According to rev-vdW-DF2, the surface reaction HCO(ads) → CH(ads) + O(ads) on C49-TiSi₂(021) with Si termination (lattice parameters a < c < b) has a C-O distance in the transition state (breaking bond) of 1.70 Å, a magnitude of the transition state's imaginary frequency (rigid slab) of 348 cm-1, a net Bader charge on the adsorbate in the transition state of -1.94 e and a zero-point correction to the forward barrier of -0.07 eV.
According to r2SCAN ΔSCF, Hf replacing Si (Hf(Si)) in quartz (silicon dioxide) (P3₂21) (charge 0, atom: Si with 4 O at 1.60 to 1.62 Å, 3.3 Å from the defect) (remark: such values missed their lab check; the frozen core may make Si's shifts 10 to 20% too large) has a core-level Si 2p binding-energy shift (relative to the perfect crystal) of -0.35 eV, an initial-state part of the Si 2p shift (relative to the perfect crystal) of -0.26 eV and a final-state (screening) part of the Si 2p shift (relative to the perfect crystal) of -0.09 eV.
At the rev-vdW-DF2 level, the CH₂CC adsorbate on Mo(111) shows a net Bader charge on the adsorbate of -1.63 e, a work function change on adsorption (one adsorbate per 1.2 nm²) of -0.01 eV and a highest harmonic wavenumber of the adsorbate of 3023 cm-1.
According to LDA, polar orthorhombic (Pca21) Hf₀.₅Zr₀.₅O₂ with La on 6.25% of the cation sites and Ta on 6.25% of the cation sites (cell relaxed to zero stress, single Hf₁₄Zr₁₄La₂Ta₂O₆₄ SQS, all units switched together via the tetragonal structure) (remark: not checked against measurements) has a switching barrier of 36.5 meV per formula unit, an energy of the reversed state relative to the start, with the dopants left in place of -6.7 meV per formula unit and a spontaneous polarization (half the charge switched along c) of 54.1 μC/cm².
At the HISS level, Se replacing N (Se(N)) in β-trisilicon tetranitride (P6₃/m) (3-coordinate N site, mean N–Si bond length 1.74 Å, spin-only moments 0 μB (charge -1) and 1 μB (charge -2), charge -1 in a higher-lying local minimum) (remark: it has rearranged away from the named sites; one charge is never the lowest (negative U)) shows a mass-weighted displacement ΔQ between the charge states (-1/-2) of 4.31 amu^½ Å and a largest displacement of an atom between the charge states (-1/-2) of 0.41 Å.
According to RPBE + harmonic transition-state theory on rescaled r2SCAN geometries and vibrations, F migration by the interstitial mechanism in Al (Fm-3m) (under 1 bar of F2, as if the solution stayed dilute and no compound formed) (remark: not checked against measurements; beyond the dilute limit, so only a formal value) has a log10 of the permeability in atoms/(m s) (100 °C) of 35.3, a log10 of the permeability in atoms/(m s) (400 °C) of 27.8 and a log10 of the permeability in atoms/(m s) (800 °C) of 24.4.
At the PBEsol level, V(Ga)-mediated Zr(Ga) diffusion in beta-gallia (path: the lowest for long-range travel along one line, charge -2) (remark: depends on the cell's size; not checked against measurements) shows a migration barrier of 2.24 eV.
According to PBEsol on r2SCAN geometries, Rb_i in CDO (SiCOH), CH3/Si = 2/3 (εF = Eg/2, referenced to the VBM) (remark: not checked against measurements; the glass is a bond-switching model) has a most stable charge state of 1 e.
At the r2SCAN level, one hydrogen atom captured by a single vacancy in cubic Cu (copper) (Fm-3m) (hydrogen with 5 Cu in its first coordination shell) shows a binding energy of interstitial H to the vacancy (positive if they attract, without zero-point energy) of 0.29 eV and a binding energy of interstitial H to the vacancy (positive if they attract, with zero-point energy) of 0.29 eV.
According to optB88-vdW//rev-vdW-DF2, adsorbed CH₃CH(CH₃)CH₃ on ε-TaN(10-11) (N termination) (remark: the same calculation in rev-vdW-DF2 missed its lab check) has an adsorption energy (negative if bound) of -0.77 eV and a formation energy (against CH4(g) and H2(g)) of 1.13 eV.
According to ωB97M-V/C-PCM//B3LYP-D4, aqueous Si-N bond scission in Si(NHSiH₃)₂F-NHSiH₃ (a cluster representing silicon nitride) by H₃PO₄ in the presence of H₃O⁺ (3 extra explicit H2O, [preassociated etchant] = 1 M, associative mechanism) (remark: this method missed its lab check) has a Gibbs energy of the reactant complex relative to the separated reactants (25 °C) of 9.5 kJ/mol, a Gibbs energy of the first transition state relative to the separated reactants (Si-O forms, 25 °C) of 26.1 kJ/mol, a Gibbs energy of the intermediate relative to the separated reactants (adduct, 25 °C) of -3.6 kJ/mol, a Gibbs energy of the second transition state relative to the separated reactants (Si-N breaks, 25 °C) of 10.9 kJ/mol and a Gibbs energy of the product complex relative to the separated reactants (25 °C) of -33.5 kJ/mol.
According to ωB97M-V//ωB97X-D3(BJ), gaseous GeCl3(OtBu) (name: (tert-butoxy)trichlorogermane) (remark: not checked against measurements) has a vertical ionization energy of 10.53 eV, a vertical electron affinity of 0.04 eV, an adiabatic electron affinity of 1.58 eV and an anion vertical detachment energy of 3.33 eV.
According to r2SCAN+rVV10 on rescaled rev-vdW-DF2 geometries, Ir in place of one Mo atom 3.1 Å below the Si-terminated tetragonal MoSi2(112) surface (remark: the same calculation in rev-vdW-DF2 missed its lab check on pure metals) has a substitution energy (Ir taken from solid Ir, Mo returned to solid Mo) of 0.28 eV and a segregation energy (from the like site 5.0 Å deep, negative if this site is favored) of -0.25 eV.
At the ωB97M-V//r2SCAN+rVV10 level, an inhibitor layer of butanal (bound by butanal + H* → C4H9O*) on H-terminated Si(100)-(2×1), one H per surface dimer atom (simulation cell cross-section 1.18 nm²) (remark: r2SCAN+rVV10 missed its lab check on layers' densities and losses; this layer may not form) shows a reaction energy per added molecule (from 5.1 to 5.9 per nm²) of -1.91 eV and a reaction energy per added molecule (from 5.9 to 6.8 per nm²) of -1.72 eV.
At the r2SCAN level, wz-AlN:Zn,Zr with 8.33% Zn and 8.33% Zr as percentages of all cation sites ((0001) film, 0% biaxial strain, one Al₄₀Zn₄Zr₄N₄₈ SQS) (remark: the same calculation in r2SCAN+rVV10 missed its lab check) shows an optical permittivity perpendicular to c of 4.68 and an optical permittivity along c of 4.95.
According to scalar-relativistic ωB97M-V, an isolated neutral H–In atom pair (lowest electronic state found, head-on collision, vs. center-of-mass energy) (remark: not checked against measurements) has a distance of closest approach (at 1000 eV) of 0.1993 Å and a distance of closest approach (at 3000 eV) of 0.1067 Å.
At the CCSD(T) with measured sublimation enthalpies level, the reaction Ru(CH3)Cp(CO)2(g) + 6 HCOOH(g) → Ru(s) + 14 CO(g) + 10 H2(g) shows a reaction enthalpy at 298 K of 9.28 eV.
According to r2SCAN ΔSCF on r2SCAN+rVV10 geometries, a surface Si atom (bonded to 4 Co and 2 Si, and to Zr of the adsorbate; 1.5 Å below the adsorbate-free surface's top heavy atom) beside reacted ZrCl4 (split into Cl3Zr (on Co and Si) and Cl (on Co and Si)) on bare CoSi₂(111) slab whose topmost trilayer is Si–Co–Si (adsorbed at an areal density of 0.91/nm²) (remark: its lab check passed, but had no case like this; other products may be lower) has a core-level Si 2p3/2 binding energy (from the Fermi level, calibrated to one measured line) of 99.34 eV, a core-level Si 2p3/2 binding-energy shift (relative to the substrate's own line) of -0.05 eV, an initial-state part of the Si 2p3/2 shift (relative to the substrate's own line) of 0.02 eV and a final-state (screening) part of the Si 2p3/2 shift (relative to the substrate's own line) of -0.07 eV.
At the PBEsol (partly with r2SCAN force constants) + T-matrix and Boltzmann transport level, vanadium replacing In in zincblende indium(III) phosphide (F-43m) (neutral defect with 2 unpaired electrons, concentration 1 × 10²⁰ cm⁻³) (remark: the same calculation in r2SCAN missed its lab check; leaves out scattering by the defect's spin or reorientation) shows a reduction of the lattice thermal conductivity at 300 K of 47 % and an added thermal resistivity at 300 K of 17 m K/kW.
According to r2SCAN, an O atom (bonded to 4 Zn; 2.45 Å from the defect) at an O vacancy holding two H (charge 0; as two H on metals; the missing O was bonded to 1 In and 3 Zn; nearest metals Zn at 2.0 Å, Zn at 2.1 Å, In at 2.4 Å, Zn at 2.6 Å and Zn at 2.6 Å) in amorphous indium zinc oxide with an atomic In:Zn ratio of 1:5 (remark: not checked against measurements; a learned potential made the glass; with the core hole its sign may differ) has an initial-state O 1s binding-energy shift (relative to its element's mean in the defect-free film) of 0.11 eV and an initial-state O 1s binding-energy shift (relative to the same atom without the defect) of -0.26 eV.
According to HSE06//r2SCAN+rVV10, AlN(10-10), with one NH2 on each top Al and one H on each top N, after adsorbing 4.3 HCl per nm² (0.93 nm^2 surface supercell) has a shift of the vacuum level from the unmodified surface (against the potential deep in the slab) of 3.06 eV.
At the ωB97M-V//r2SCAN+rVV10 level, the ligand transfer F* + SiCl2(CH3)2 → Cl* + SiFCl(CH3)2, which hands Cl to a top Al atom (originally bonded to 3 O and 3 F) on fluorinated α-Al2O3(0001), with 15.3 F per nm² (1.37 nm² cell) (remark: not checked against measurements) shows an adsorption energy before reaction (negative if bound) of -0.35 eV and a reaction energy (from the separated reactants to the separated products, in the surface's lowest form found) of 0.61 eV.
According to r2SCAN, a Zn atom (bonded to 4 O; to 5 O without the defect; 1.84 Å from the defect) at an O vacancy (charge 0; the missing O was bonded to 2 In and 2 Zn; nearest metals In at 1.4 Å, Zn at 1.8 Å, In at 2.4 Å, Zn at 2.8 Å and In at 3.8 Å) in InGaZnO₄ (amorphous) (remark: such values missed their lab check; a learned potential made the glass) has a quadrupole coupling C_Q of ⁶⁷Zn of 17.3 MHz and a field-gradient asymmetry η of 0.76.
According to HSE06 ΔSCF on r2SCAN geometries, an O atom (of a hydroxyl; neighbours Zn at 2.05 Å (which has 4 O), In at 2.37 Å (5 O), In at 2.41 Å (6 O); H at 0.970 Å; 0.97 Å from the defect) at interstitial H (charge -1; as a hydroxyl; nearest metals Zn at 2.4 Å, Zn at 2.5 Å, In at 2.6 Å, In at 2.6 Å and In at 3.1 Å) in amorphous indium gallium zinc oxide with an atomic ratio of In:Ga:Zn = 5:1:6 (remark: a learned potential made the glass; it may ionize in a larger cell; metals trap two of the electrons, and in HSE06 such forms are almost never as stable as charge +1; includes a lasting rearrangement of the glass; without the cell's charged background, about 0.2 eV higher per unit of positive charge) has a core-level O 1s binding-energy shift (relative to its element's mean in the defect-free film) of 1.13 eV.
At the HSE06 on r2SCAN geometries level, GaN in the P63mc structure containing 9.2×10²⁰ tellurium impurities per cubic centimeter on 2.08% of the nitrogen lattice positions (neutral dopants on a regular lattice, r2SCAN cell of the dopant-free crystal, SOC off) (remark: not checked against measurements) shows a Fermi level above the conduction band edge of 1.141 eV.
At the HSE06 level, N_O in amorphous In-Ga-Zn-O (In:Ga:Zn = 10:1:1) (on the oxygen site formerly bound to zinc at 1.97 Å, indium at 2.13 and 2.21 Å and gallium at 2.15 Å, Fermi energy at the conduction band edge, with respect to ½N₂ and ½O₂) (remark: a learned potential made the glass; not checked against measurements, and a related check on crystals missed; one site in one model) shows a formation energy (charge +1) of 5.04 eV and a formation energy (charge -1) of 4.53 eV.
At the PBEsol level, the Σ21 (111) twist grain boundary in rock-salt TiN (remark: not checked against measurements; the work of separation may be too high; may not be converged) shows a work of separation of 4.33 J/m².
At the RPA@PBEsol//r2SCAN+rVV10 level, O adatom on amorphous HfO₂ with 6.7 OH/nm² (areal density of adsorbates: 0.84 nm⁻²) (remark: not checked against measurements; one small patch, and a learned potential made the glass; a bond of the surface opens) shows an adsorption energy (negative if bound) of -2.20 eV.
According to r2SCAN + Boltzmann transport, hexagonal Al₅W (P6₃22) (remark: this method missed its lab check) has a phonon-limited resistivity at 373 K (along a) of 12.8 μΩ cm, a phonon-limited resistivity at 373 K (along c) of 18.3 μΩ cm and a phonon-limited resistivity at 373 K (averaged over directions) of 14.2 μΩ cm.
According to B2GP-PLYP-D3(BJ)//ωB97X-D3(BJ), gaseous Ta(NEt)I3 (name: (ethylimido)triiodotantalum) (remark: not checked against measurements; probably a little low, as the bonds to iodine come out too short) has a vertical electron affinity of 1.11 eV and an anion vertical detachment energy of 1.63 eV.
According to HISS, interstitial O₂ in an amorphous In–Ga–Zn oxide with atomic ratio In:Ga:Zn = 3:2:1 (averaged over sites adjacent to voids, EF at the CBM, relative to O₂ gas) (remark: a learned potential made the glass; not checked against measurements, and a related check on crystals missed; without dispersion) has a formation energy (charge 0) of 1.12 eV, a formation energy (charge -1) of 0.05 eV and a formation energy (charge -2) of -0.72 eV.
According to r2SCAN+rVV10, a shorted capacitor of tetragonal (P4mm) PbZr0.5Ti0.5O3 (001) between NbO2-ended SrNbO3(001) electrodes (17 cation planes thick, ending in PbO, ordered alloy, cubic perovskite SrNbO3 strained to fit the film, abrupt single-domain model, planes counted from the interface that the polarization points away from) (remark: not checked against measurements) has a mean cation Bader charge in cation plane 1 of 1.42 e, a mean cation Bader charge in cation plane 2 of 2.45 e, a mean cation Bader charge in cation plane 3 of 1.40 e, a mean cation Bader charge in cation plane 4 of 2.46 e, a mean cation Bader charge in cation plane 5 of 1.40 e and a mean cation Bader charge in cation plane 6 of 2.45 e.